Relaxed structures from a DFT study of an extra Cl atom in amorphous Ti35Al15N50

They can include metastable forms, forms that only their symmetry keeps from distorting, and reference structures, such as a clean host or a free molecule. Many lattices were held, and may come from another functional. Learned potentials proposed many of the starting structures, and made any amorphous part.

A cell of the glass after its guest was taken out (18 Al, 60 N and 42 Ti atoms), relaxed in r2SCAN:
120
Lattice="10.8072 0.0812 0.0306 0.0777 10.971 -0.2084 0.0383 -0.2111 11.323" pbc="T T T"
N 1.065 4.141 -0.06
N 9.268 7.596 -0.069
Ti 9.873 4.033 -0.023
Al 3.473 6.932 -0.04
N 5.103 0.499 0.1
Ti 5.839 5.064 0.149
N 7.964 4.795 0.305
N 0.869 0.994 0.377
Ti 9.427 1.369 0.8
N 5.326 7.135 0.788
N 3.195 9.751 0.893
N 7.421 1.873 0.978
Ti 5.549 2.321 1.083
Al 2.362 4.77 1.085
Ti 9.261 9.467 1.159
N 0.446 9.152 1.359
Al 1.604 10.653 1.352
Ti 4.636 10.722 1.522
Ti 9.096 6.571 1.673
N 9.794 2.998 1.883
Ti 7.778 3.76 2.026
N 5.637 4.24 1.981
Ti 6.309 8.393 1.982
N 2.875 6.298 2.179
Ti 1.328 7.595 2.228
N 9.261 0.164 2.437
N 8.296 8.244 2.45
N 4.282 1.593 2.456
Ti 4.833 6.022 2.521
N 1.927 3.772 2.637
N 10.832 6.412 2.806
Ti 10.52 4.332 3.005
N 5.96 10.108 2.98
Al 2.495 2.076 3.059
N 1.509 0.506 3.317
N 8.515 5.336 3.375
Ti 8.019 10.155 3.459
Ti 9.385 1.786 3.63
Ti 4.864 3.365 3.573
N 5.779 7.31 3.708
Al 2.515 5.131 3.783
N 1.331 8.3 4.027
Ti 0.347 10.209 3.991
Ti 7.763 7.191 4.103
Ti 5.099 0.689 4.289
N 4.284 5.079 4.282
N 10.306 3.239 4.569
N 3.478 2.248 4.688
Al 0.319 6.86 4.734
Al 6.979 2.377 4.82
Ti 5.622 9.028 4.771
N 3.968 10.199 4.919
N 9.483 0.18 5.025
N 7.673 9.02 5.055
Ti 8.35 4.586 5.223
Ti 2.499 0.615 5.29
N 1.487 5.419 5.317
Al 5.295 6.184 5.334
Ti 2.537 8.918 5.445
Al 0.353 3.98 5.938
N 7.081 6.003 5.9
N 1.125 10.284 5.902
N 10 7.6 6.104
Ti 7.842 -0.051 6.242
N 5.981 1.183 6.19
Ti 4.379 2.522 6.43
Ti 10.526 1.043 6.712
N 9.63 4.796 6.725
Ti 7.762 7.949 6.773
Ti 4.759 10.767 6.776
Al 2.727 5.269 6.892
N 4.445 6.082 6.995
N 5.778 8.8 6.977
N 3.087 1.108 7.14
Ti 10.392 9.239 7.206
N 8.753 1.624 7.327
N 0.548 2.678 7.261
N 2.751 8.462 7.277
Ti 6.885 2.187 7.784
Ti 6.18 5.094 7.826
Ti 10.16 6.313 7.826
Al 4.411 7.764 7.777
N 8.453 9.686 7.75
Ti 2.167 10.419 7.828
Al 2.237 2.577 7.93
N 5.103 3.497 8.007
Ti 9.562 3.37 8.301
N 1.588 5.796 8.267
N 0.127 0.061 8.427
N 8.349 6.876 8.369
Ti 6.54 9.907 8.493
N 7.691 3.879 8.687
Ti 1.905 7.699 8.839
N 10.704 8.126 8.83
N 4.307 10.47 8.769
Ti 8.925 0.493 9.043
N 6.93 0.897 9.443
N 10.107 4.98 9.517
Ti 8.779 8.487 9.502
N 6.163 5.847 9.623
Ti 4.924 1.188 9.736
N 2.924 2.314 9.656
Al 4.126 3.763 9.688
N 4.034 7.796 9.73
Ti 8.194 5.511 9.836
N 1.785 9.515 9.796
Al 1.095 5.249 9.964
Al 0.456 10.737 10.041
N 9.576 2.239 10.195
N 6.877 8.961 10.178
Al 5.792 7.499 10.349
Al 3.573 9.582 10.318
Ti 7.542 2.679 10.447
N 5.538 3.016 10.665
N 9.465 10.285 10.651
Ti 0.307 8.104 10.833
Al 1.623 2.235 10.911
N 1.627 6.774 10.994
N 3.713 4.896 11.077
Ti 7.118 -0.098 11.218

A cell of the glass after its guest was taken out (18 Al, 60 N and 42 Ti atoms), relaxed in r2SCAN:
120
Lattice="10.8072 0.0812 0.0306 0.0777 10.971 -0.2084 0.0383 -0.2111 11.323" pbc="T T T"
Ti 9.816 4.004 0.041
N 5.105 0.397 0.117
Ti 5.795 4.983 0.108
Al 3.42 6.921 0.085
N 7.913 4.753 0.315
N 0.744 0.88 0.472
N 5.284 7.075 0.745
Ti 9.416 1.317 0.866
N 3.165 9.603 0.881
N 7.394 1.844 0.973
Ti 5.512 2.263 1.087
Al 2.313 4.754 1.054
Ti 9.234 9.414 1.07
N 0.415 9.108 1.241
Al 1.579 10.573 1.382
Ti 4.56 10.677 1.527
Ti 8.995 6.519 1.601
N 9.794 2.994 1.925
Ti 6.201 8.374 1.922
Ti 7.747 3.691 2.035
N 5.582 4.203 1.951
N 2.874 6.287 2.095
Ti 1.306 7.613 2.141
N 8.164 8.232 2.309
N 9.286 0.092 2.494
N 4.258 1.57 2.47
Ti 4.831 5.987 2.526
N 10.752 6.483 2.547
N 2.004 3.725 2.577
N 5.851 10.118 2.959
Al 2.515 2.054 3.097
Ti 10.514 4.405 3.08
Ti 7.848 10.161 3.237
N 1.53 0.485 3.343
N 8.537 5.339 3.296
Ti 4.838 3.394 3.592
Ti 9.37 1.794 3.657
N 5.751 7.329 3.675
Al 2.485 5.12 3.765
Ti 7.742 7.202 4.024
N 1.285 8.344 3.969
Ti 0.368 10.289 4.063
Ti 5.044 0.738 4.283
N 4.247 5.138 4.338
Al 0.222 6.931 4.612
N 10.149 3.287 4.65
Ti 5.608 9.049 4.743
N 3.489 2.284 4.761
Al 6.968 2.349 4.774
N 1.058 5.331 4.86
N 7.74 9.127 4.89
N 3.965 10.231 4.936
Ti 8.376 4.503 5.064
N 9.674 0.375 5.152
Ti 2.533 0.659 5.391
Al 5.36 6.181 5.375
Ti 2.549 8.908 5.397
N 7.26 6.11 5.695
Al 0.29 4.07 5.968
N 1.19 10.291 5.955
Ti 7.988 -0.005 6.102
N 6.018 1.19 6.103
N 9.99 7.64 6.074
Ti 4.418 2.598 6.529
Ti 7.916 8.067 6.611
Ti 10.652 1.147 6.81
N 9.487 4.804 6.795
N 5.893 9.026 6.803
Ti 4.803 10.846 6.76
N 3.116 1.162 7.223
N 5.09 6.312 7.196
N 2.791 8.41 7.2
Ti 10.468 9.285 7.184
N 0.674 2.805 7.299
N 8.841 1.635 7.371
Ti 7.056 5.502 7.636
Ti 6.975 2.058 7.729
Al 4.538 8.038 7.694
N 8.557 9.765 7.659
Ti 10.24 6.341 7.804
Ti 2.234 10.409 7.861
Al 2.292 2.547 8.145
N 3.79 3.802 8.134
N 1.349 5.847 8.218
Ti 9.483 3.466 8.331
N 8.229 6.9 8.313
Ti 6.645 9.962 8.4
N 0.192 0.085 8.475
N 7.563 3.757 8.621
Al 4.445 5.513 8.689
Ti 1.898 7.606 8.737
N 4.331 10.273 8.736
N 10.679 8.147 8.776
Ti 8.974 0.522 9.09
N 6.967 0.857 9.45
Ti 8.757 8.533 9.402
N 10 4.993 9.565
N 6.169 5.776 9.607
N 4.002 7.582 9.634
Ti 4.931 1.022 9.739
N 1.786 9.433 9.775
N 2.78 1.909 9.88
Al 1 5.239 9.947
Al 3.816 3.416 9.977
Ti 8.302 5.799 10.087
N 6.83 8.922 10.083
Al 0.465 10.664 10.069
N 9.533 2.23 10.244
Al 5.784 7.446 10.322
Al 3.552 9.456 10.305
Ti 7.487 2.646 10.414
N 5.455 2.911 10.602
N 9.418 10.273 10.617
Ti 0.287 8.048 10.756
N 3.672 4.898 10.984
N 1.588 6.725 10.977
Ti 7.189 10.788 10.997
Al 1.461 2.13 11.061
N 9.205 7.356 11.147
N 1.078 3.889 11.21

A cell of the glass with one added Cl atom (18 Al, 1 Cl, 60 N and 42 Ti atoms), relaxed in r2SCAN:
121
Lattice="10.8903 0.0109 0.2212 0.0112 11.0029 0.2859 0.2182 0.2898 10.8402" pbc="T T T"
Ti 5.278 2.393 0.622
Ti 1.256 7.516 0.596
Ti 7.1 7.052 0.719
Ti 4.517 9.857 0.657
N 4.592 4.523 0.803
N 0.316 9.346 0.794
N 3.047 10.979 0.844
N 8.042 5.352 0.878
N 0.033 6.165 1.002
Ti 4.34 6.633 1.207
Ti 10.294 0.064 1.337
N 6.907 9.03 1.283
N 1.878 3.781 1.37
Ti 7.509 0.584 1.665
N 6.98 2.61 1.749
Ti 8.931 8.86 1.657
Ti 0.333 2.638 1.856
N 9.425 1.672 2.12
N 4.186 8.485 2.068
Al 2.694 0.679 2.244
Ti 6.503 4.63 2.24
N 4.051 1.941 2.25
Ti 9.368 5.505 2.267
Ti 3.597 3.903 2.461
Ti 1.271 5.422 2.499
N 6.014 6.662 2.58
Al 5.912 8.785 2.849
N 1.007 1.169 3.045
N 1.398 7.438 3.039
N 9.134 7.4 3.024
N 8.787 10.324 3.042
Ti 5.723 2.172 3.324
Ti 8.475 2.921 3.255
N 10.644 4.118 3.402
Al 2.885 8.498 3.378
N 6.093 10.912 3.389
Ti 9.89 0.558 3.839
N 5.138 4.054 3.832
N 8.109 4.882 3.935
N 2.67 4.978 3.895
Ti 7.418 6.752 3.934
N 2.951 10.318 3.904
Ti 4.63 5.999 4.076
Al 10.657 7.94 4.078
Al 7.488 10.243 4.465
Al 4.574 11.041 4.466
N 6.8 8.565 4.553
N 7.246 2.228 4.691
Ti 0.492 2.657 4.71
N 10.796 9.637 4.832
Al 9.842 4.955 4.929
Al 1.375 10.756 4.859
N 3.494 7.586 4.958
Ti 1.882 6.289 5.092
Ti 6.645 4.146 5.199
Ti 3.456 3.823 5.439
N 10.626 6.575 5.428
N 6.06 6.116 5.635
N 10.675 0.928 5.819
N 2.073 2.48 5.919
Ti 6.004 1.418 6.008
Ti 8.807 2.119 6.003
N 8.162 10.861 6.089
N 10.259 3.725 6.233
Al 6.598 7.861 6.233
Ti 3.515 9.111 6.307
N 4.788 10.701 6.287
Al 9.89 10.126 6.38
N 4.937 3.017 6.593
N 2.103 10.508 6.643
Ti 3.524 1.235 6.747
Ti 4.172 6.547 6.745
N 2.647 5.284 6.763
N 7.755 3.836 6.883
Al 9.954 6.966 7.112
Ti 1.007 1.036 7.197
Ti 1.08 4.068 7.153
N 8.021 7.163 7.3
N 5.214 8.338 7.343
Ti 6.907 5.522 7.577
Al 7.847 0.338 7.664
N 2.712 7.844 7.661
N 10.093 8.808 7.691
N 5.88 0.926 7.981
Ti 1.169 9.158 7.957
Ti 4.013 4.035 8.117
Al 5.536 10.037 8.081
Ti 9.402 3.907 8.153
N 0.179 2.659 8.262
Ti 6.763 2.794 8.39
N 5.015 5.69 8.393
N 10.624 5.688 8.379
Al 8.384 8.414 8.607
N 2.701 1.353 8.677
Ti 1.813 6.398 8.659
N 7.294 9.832 8.844
N 0.383 10.779 8.868
N 2.32 4.337 9.247
Ti 4.381 7.779 9.23
N 7.457 4.773 9.293
Ti 4.548 1.129 9.435
N 8.437 2.446 9.371
Ti 9.98 1.311 9.499
Al 1.571 2.689 9.539
N 0.702 7.827 9.512
N 5.056 3.084 9.559
N 4.424 9.765 9.633
Al 5.791 5.217 10.043
Ti 10.421 9.386 10.155
Ti 10.16 6.484 10.332
N 8.904 8.029 10.405
Ti 1.815 11.07 10.43
N 3.027 6.856 10.453
N 5.838 7.148 10.461
Al 7.353 10.425 10.598
N 0.77 1.568 10.808
N 6.054 0.684 10.938
Ti 8.072 3.778 10.893
Cl 10.445 4.098 10.911
Al 2.943 4.992 10.869
N 9.067 10.976 11.114

A cell of the glass after its guest was taken out (18 Al, 60 N and 42 Ti atoms), relaxed in r2SCAN:
120
Lattice="10.8903 0.0109 0.2212 0.0112 11.0029 0.2859 0.2182 0.2898 10.8402" pbc="T T T"
N 3.039 0.03 0.529
Ti 5.293 2.398 0.628
Ti 1.208 7.457 0.596
Ti 7.119 7.042 0.706
Ti 4.514 9.885 0.664
N 4.601 4.52 0.805
N 8.115 5.338 0.832
N 0.311 9.326 0.811
N 0.049 5.958 0.893
Ti 4.348 6.638 1.204
N 6.899 9.03 1.278
Ti 10.307 0.082 1.359
N 1.879 3.734 1.354
Ti 7.501 0.582 1.655
Ti 8.924 8.878 1.662
N 6.963 2.619 1.773
Ti 0.272 2.658 1.755
N 9.358 1.683 2.054
N 4.177 8.497 2.063
Al 2.661 0.707 2.224
Ti 6.546 4.652 2.243
N 4.058 1.937 2.272
Ti 9.387 5.464 2.262
Ti 3.604 3.898 2.454
Ti 1.268 5.375 2.494
N 6.016 6.672 2.574
Al 5.907 8.78 2.845
N 0.938 1.176 2.968
N 1.387 7.414 2.985
N 9.158 7.39 2.991
N 8.777 10.333 3.042
Ti 5.728 2.176 3.339
Ti 8.488 2.927 3.251
N 10.644 4.089 3.404
Al 2.862 8.507 3.362
N 6.081 10.912 3.392
Ti 9.883 0.567 3.83
N 5.153 4.061 3.823
N 8.121 4.892 3.943
N 2.684 4.973 3.879
Ti 7.432 6.764 3.919
N 2.914 10.344 3.884
Ti 4.643 6 4.073
Al 10.661 7.927 4.06
Al 7.478 10.25 4.467
Al 4.548 11.052 4.453
N 6.812 8.563 4.553
N 7.248 2.236 4.704
Ti 0.471 2.655 4.681
N 10.792 9.628 4.814
Al 9.848 4.957 4.93
Al 1.356 10.752 4.877
N 3.478 7.601 4.955
Ti 1.887 6.281 5.073
Ti 6.655 4.156 5.198
Ti 3.447 3.822 5.433
N 10.64 6.574 5.436
N 6.062 6.115 5.638
N 10.687 0.914 5.804
N 2.056 2.478 5.897
Ti 5.987 1.427 6.019
Ti 8.802 2.136 6.011
N 8.168 10.868 6.086
N 10.264 3.733 6.235
Al 6.605 7.852 6.236
Ti 3.512 9.11 6.322
N 4.774 10.709 6.281
Al 9.887 10.113 6.362
N 4.906 3.012 6.581
Ti 3.5 1.24 6.744
Ti 4.17 6.544 6.748
N 2.093 10.504 6.659
N 2.644 5.277 6.755
N 7.758 3.825 6.907
Ti 1.075 4.064 7.135
Al 9.966 6.961 7.126
Ti 0.983 1.048 7.209
N 8.034 7.155 7.301
N 5.217 8.34 7.344
Ti 6.921 5.509 7.593
Al 7.847 0.337 7.656
N 2.709 7.84 7.679
N 10.1 8.81 7.686
N 5.892 0.932 7.982
Ti 1.16 9.17 7.969
Ti 4.014 4.033 8.123
Al 5.54 10.04 8.083
Ti 9.399 3.936 8.224
N 0.179 2.7 8.284
Ti 6.818 2.786 8.435
N 5.028 5.679 8.394
N 10.633 5.677 8.421
Al 8.392 8.411 8.607
N 2.696 1.386 8.678
Ti 1.801 6.42 8.694
N 7.304 9.83 8.834
N 0.384 10.787 8.896
Ti 4.395 7.775 9.239
N 2.315 4.373 9.257
N 7.514 4.78 9.307
Ti 4.545 1.139 9.435
N 8.486 2.479 9.461
Al 1.569 2.735 9.542
N 0.702 7.835 9.529
Ti 10.007 1.341 9.554
N 5.092 3.097 9.558
N 4.446 9.765 9.642
Al 5.825 5.18 10.046
Ti 10.422 9.373 10.175
Ti 10.023 6.338 10.35
N 8.897 8.014 10.395
Ti 1.782 11.124 10.442
N 3.026 6.872 10.468
N 5.848 7.125 10.461
Al 7.357 10.418 10.592
N 0.709 1.668 10.803
N 6.075 0.699 10.937
Al 2.938 5.003 10.884
Ti 8.192 3.756 10.967
N 9.07 10.96 11.116

A cell of the glass with one added Cl atom (18 Al, 1 Cl, 60 N and 42 Ti atoms), relaxed in r2SCAN:
121
Lattice="10.8903 0.0109 0.2212 0.0112 11.0029 0.2859 0.2182 0.2898 10.8402" pbc="T T T"
N 3.021 0.113 0.402
N 10.124 4.036 0.355
Ti 8.282 3.264 0.524
Ti 1.451 7.7 0.491
Ti 4.463 9.876 0.63
Ti 5.112 2.253 0.668
Ti 7.172 6.825 0.745
N 4.358 4.416 0.797
N 0.412 6.224 0.807
N 0.305 9.459 0.82
Ti 4.308 6.58 1.147
N 6.894 8.829 1.223
Ti 10.225 0.172 1.334
N 1.776 3.75 1.305
Ti 7.37 0.627 1.669
Ti 0.123 2.842 1.748
Ti 8.9 8.864 1.658
N 6.786 2.567 1.797
N 7.883 5.048 1.831
Ti 9.735 5.435 1.904
N 9.175 1.846 2.049
N 4.123 8.483 1.974
Al 2.502 0.676 2.131
Ti 6.007 4.517 2.061
N 3.939 1.829 2.364
Ti 3.391 3.771 2.482
Ti 1.401 5.602 2.476
N 5.87 6.562 2.519
Al 5.882 8.476 2.743
N 0.81 1.176 2.935
N 9.29 7.297 2.873
N 1.429 7.503 3.032
N 8.715 10.376 2.973
Ti 8.315 3.281 3.251
Al 2.901 8.532 3.343
Ti 5.655 2.208 3.401
N 10.574 4.274 3.355
N 6.094 11.008 3.479
Ti 7.62 6.464 3.578
Ti 9.733 0.692 3.8
N 2.833 10.344 3.802
N 5.001 4.034 3.858
N 2.544 4.926 3.937
Al 10.675 7.977 4.022
Ti 4.666 5.977 4.104
Al 4.452 11.08 4.327
N 6.896 8.362 4.363
Al 7.454 10.106 4.386
N 8.171 4.95 4.597
N 7.287 2.282 4.685
Ti 0.435 2.681 4.663
N 10.68 9.695 4.739
Al 1.262 10.791 4.771
N 3.53 7.615 4.91
Al 9.942 5.08 4.96
Ti 1.928 6.349 5.105
Ti 6.51 4.093 5.331
Ti 3.42 3.826 5.421
N 10.758 6.678 5.422
N 5.93 6.059 5.738
N 10.583 0.988 5.78
Ti 6.019 1.288 5.917
N 2.006 2.511 5.869
N 8.069 10.804 6.04
Ti 8.754 2.203 6.057
Al 6.652 7.787 6.091
N 10.3 3.784 6.228
Ti 3.496 9.136 6.233
N 4.743 10.686 6.181
Al 9.839 10.153 6.307
N 2.031 10.551 6.545
Ti 3.479 1.233 6.628
N 4.846 2.922 6.569
Ti 4.184 6.535 6.748
N 2.679 5.265 6.767
N 7.693 3.795 7.079
Al 9.998 7.024 7.054
Ti 0.978 1.131 7.205
Ti 1.136 4.048 7.186
N 8.066 7.152 7.233
N 5.253 8.307 7.25
Ti 6.829 5.548 7.47
N 2.672 7.918 7.527
Al 7.842 0.226 7.627
N 10.113 8.853 7.635
N 5.95 0.844 7.918
Ti 1.155 9.239 7.902
Al 5.566 9.973 8.035
Ti 9.492 3.989 8.134
Ti 3.949 3.906 8.162
N 10.761 5.735 8.283
Ti 6.851 2.575 8.438
N 5.025 5.576 8.412
N 2.77 1.304 8.489
N 10.978 2.755 8.542
Ti 1.898 6.472 8.57
Al 8.44 8.361 8.607
N 7.309 9.731 8.836
N 0.339 10.853 8.857
Ti 4.553 7.697 9.211
N 2.224 4.393 9.253
Ti 4.539 1.067 9.37
Ti 9.833 1.338 9.468
N 5.171 3.07 9.542
N 0.808 7.962 9.455
N 8.402 2.683 9.599
Cl 8.075 5.428 9.623
N 4.532 9.714 9.625
Ti 1.747 0.421 10
Al 0.805 3.414 9.971
Al 5.62 4.992 10.084
Ti 10.399 6.485 10.225
Ti 10.459 9.446 10.206
N 3.113 6.915 10.304
N 9.024 7.973 10.43
N 5.847 7.024 10.476
Al 7.327 10.303 10.599
N 0.612 1.738 10.788
Al 2.81 5.098 10.883
N 6.088 0.624 10.961
N 9.027 10.937 11.084

A cell of the glass with one added Cl atom (18 Al, 1 Cl, 60 N and 42 Ti atoms), relaxed in r2SCAN:
121
Lattice="10.9604 0.0214 -0.0928 0.0251 11.1713 -0.1283 -0.0965 -0.1298 11.0848" pbc="T T T"
Ti 1.831 6.73 -0.063
Al 9.114 9.637 0.05
N 3.271 3.5 0.249
Ti 4.271 11.002 0.212
N 0.068 9.923 0.292
Al 10.045 5.23 0.408
Ti 7.302 6.395 0.496
N 5.762 9.716 0.541
Ti 7.062 0.399 0.625
Ti 2.091 1.905 0.723
N 6.009 4.164 0.663
Ti 4.506 7.945 0.888
N 0.065 1.378 0.97
N 3.413 6.048 1.171
Ti 1.88 9.406 1.276
N 2.637 0.104 1.393
N 8.01 2.119 1.418
N 5.25 1.202 1.488
N 9.102 6.518 1.514
N 0.907 7.447 1.478
N 8.572 10.471 1.698
Al 9.807 2.414 1.804
Ti 7.042 9.085 1.821
Ti 10.566 11.047 1.814
N 10.348 4.123 2.021
N 6.18 7.326 2.147
Ti 3.15 4.127 2.165
Ti 6.261 2.815 2.253
N 3.479 8.582 2.526
N 1.932 2.585 2.613
Ti 2.375 6.861 2.588
Ti 10.291 7.486 2.644
Ti 5.763 5.505 2.788
Al 9.041 5.16 2.857
Al 2.257 0.796 3.134
N 7.374 4.456 3.061
Al 5.238 0.396 3.235
Ti 8.047 0.693 3.231
N 1.011 10.447 3.246
N 9.858 1.316 3.324
N 4.607 3.845 3.354
N 6.194 9.954 3.412
Al 0.782 3.794 3.454
N 2.07 5.195 3.676
Ti 5.058 8.231 3.802
N 9.293 8.706 3.826
N 6.447 1.732 4.026
N 10.148 6.051 4.059
Ti 2.309 9.119 4.076
N 3.733 0.814 4.269
N 5.005 6.288 4.501
Al 7.674 9.402 4.494
Al 10.707 9.838 4.566
Ti 7.368 3.646 4.836
Ti 4.707 2.677 4.911
Al 3.507 5.271 4.921
Ti 0.993 6.536 4.955
N 8.238 11.035 5
Al 10.236 1.671 5.072
N 0.481 3.114 5.191
N 0.94 8.49 5.308
Ti 9.011 7.173 5.419
N 3.81 9.231 5.361
N 8.004 5.474 5.54
N 6.853 8.156 5.581
N 8.825 2.708 5.708
Al 3.711 11.106 5.782
Ti 6.797 0.986 5.924
Ti 9.81 4.562 5.935
N 10.748 0.081 5.979
Ti 6.367 6.297 5.97
N 3.503 3.791 6.2
N 2.635 6.391 6.211
N 6.207 3.019 6.368
Ti 1.792 2.75 6.535
N 10.778 6.223 6.5
Al 3.015 8.132 6.613
N 5.359 -0.038 6.695
N 9.385 8.713 6.661
Ti 9.086 10.688 6.754
Ti 5.79 9.219 6.934
N 2.368 0.818 7.02
Ti 0.21 7.979 7.166
Al 2.626 5.1 7.446
Al 0.954 10.809 7.38
Ti 8.006 2.881 7.493
N 7.797 0.923 7.601
Ti 5.045 3.721 7.784
N 9.094 4.505 7.818
N 6.138 5.514 7.8
N 1.823 9.122 7.805
N 1.185 4.019 7.864
N 4.444 8.085 7.907
N 7.053 9.689 8.332
Ti 10.659 5.529 8.441
Ti 8.986 8.45 8.587
N 10.218 10.421 8.586
Ti 5.764 0.467 8.698
Al 7.857 5.661 8.709
Al 4.915 6.518 8.737
N 4.431 2.205 8.831
Ti 2.955 0.982 8.948
N 3.564 5.195 9.025
N 10.708 7.441 9.032
Al 3.314 9.087 9.01
N 4.157 10.654 9.298
Ti 8.242 0.077 9.357
Cl 9.534 2.324 9.524
Ti 0.713 9.033 9.715
N 1.441 1.86 9.848
Ti 1.89 3.812 9.793
Ti 6.613 8.74 10.049
N 6.714 1.493 10.082
Ti 0.022 0.452 10.28
N 5.594 6.857 10.431
N 8.306 4.946 10.48
N 0.524 5.011 10.472
N 2.587 8.414 10.571
Ti 4.884 2.294 10.839
Ti 7.506 3.104 10.92
Ti 4.393 5.022 10.92

A cell of the glass after its guest was taken out (18 Al, 60 N and 42 Ti atoms), relaxed in r2SCAN:
120
Lattice="10.9604 0.0214 -0.0928 0.0251 11.1713 -0.1283 -0.0965 -0.1298 11.0848" pbc="T T T"
Ti 1.864 6.74 -0.06
Al 9.135 9.709 -0.011
N 3.235 3.493 0.234
Ti 4.255 11.013 0.213
N 0.076 9.925 0.318
Al 10.057 5.209 0.416
Ti 7.337 6.442 0.504
N 5.777 9.731 0.541
Ti 7.069 0.403 0.665
Ti 2.023 1.899 0.695
N 5.983 4.102 0.662
N 0.005 1.412 0.896
Ti 4.542 7.936 0.912
N 3.485 6.039 1.197
Ti 1.878 9.399 1.267
N 2.612 0.104 1.374
N 5.231 1.208 1.494
N 7.988 2.134 1.454
N 9.128 6.527 1.493
N 0.932 7.446 1.481
N 8.606 10.485 1.686
Al 9.792 2.422 1.796
Ti 7.076 9.103 1.826
Ti 10.578 11.064 1.813
N 10.342 4.125 2.032
N 6.224 7.331 2.144
Ti 3.143 4.11 2.151
Ti 6.226 2.815 2.272
N 3.492 8.597 2.513
N 1.914 2.565 2.596
Ti 2.4 6.857 2.585
Ti 10.307 7.503 2.629
Ti 5.736 5.508 2.735
Al 9.034 5.178 2.85
Al 2.278 0.789 3.122
N 7.355 4.488 3.069
Al 5.273 0.384 3.227
Ti 8.063 0.704 3.239
N 9.893 1.319 3.318
N 1.014 10.449 3.253
N 4.595 3.843 3.363
N 6.22 9.942 3.433
Al 0.777 3.78 3.45
N 2.067 5.183 3.662
Ti 5.069 8.233 3.797
N 9.291 8.703 3.82
N 6.453 1.729 4.032
N 10.148 6.071 4.04
Ti 2.313 9.113 4.066
N 3.762 0.8 4.243
N 5.026 6.283 4.489
Al 7.691 9.393 4.517
Al 10.699 9.825 4.572
Ti 7.374 3.651 4.831
Ti 4.709 2.662 4.914
Al 3.521 5.26 4.898
Ti 0.994 6.52 4.936
N 8.279 11.025 5.021
Al 10.25 1.662 5.078
N 0.481 3.115 5.196
N 0.936 8.477 5.286
Ti 9.032 7.153 5.427
N 3.822 9.223 5.35
N 8.04 5.443 5.573
N 6.889 8.139 5.613
N 8.819 2.675 5.697
Al 3.771 11.099 5.75
Ti 6.827 0.997 5.927
N 10.78 0.065 6.021
Ti 9.825 4.521 5.973
Ti 6.386 6.276 5.964
N 3.511 3.802 6.194
N 2.644 6.394 6.186
N 6.195 3.004 6.361
Ti 1.81 2.771 6.529
N 10.76 6.211 6.494
Al 3.042 8.122 6.603
N 5.399 -0.056 6.694
N 9.419 8.74 6.661
Ti 9.106 10.704 6.764
Ti 5.81 9.204 6.949
N 2.468 0.86 6.967
Ti 0.23 7.96 7.148
Al 1.134 10.832 7.288
Al 2.639 5.12 7.434
Ti 7.982 2.893 7.476
N 7.828 0.939 7.624
Ti 5.026 3.72 7.786
N 1.195 4.055 7.849
N 6.172 5.507 7.805
N 1.833 9.114 7.773
N 9.143 4.384 7.906
N 4.445 8.086 7.918
Ti 10.665 5.546 8.446
N 7.021 9.671 8.372
Ti 8.966 8.473 8.584
Ti 5.658 0.509 8.697
Al 7.891 5.584 8.737
Al 4.937 6.513 8.729
N 4.4 2.21 8.83
N 9.89 10.264 8.931
Ti 2.885 1.02 8.961
N 3.583 5.201 9.006
N 10.747 7.458 9.022
Al 3.291 9.078 9.012
Ti 8.144 0.136 9.349
N 4.076 10.677 9.307
Ti 0.625 9.11 9.675
N 1.322 1.937 9.805
Ti 1.857 3.828 9.78
Ti 10.851 0.587 10.094
N 6.678 1.481 10.089
Ti 6.589 8.694 10.077
N 5.606 6.839 10.426
N 8.318 4.866 10.511
N 0.52 5.041 10.47
N 2.555 8.428 10.572
Ti 4.858 2.287 10.853
Ti 7.506 3.1 10.938
Ti 4.396 5.011 10.903
